Calculated properties

Q: What does PET-MAD-S 1.6 (machine-learned potential) give for ordered Cd₀.₅Zn₀.₅S [P3m1]?
A: The cell volume per atom is 22.4 Å³/atom.